Computed values

vanadium lead bromide (VPb2Br6) [C2/m, no. 12] by r²SCAN+rVV10 → mean distance from the Br site to its 3 nearest neighbours 2.941 Å
Cd3PBrI2 [Pm] by PBEsol → mean distance from the Br site to its 3 nearest neighbours 2.786 Å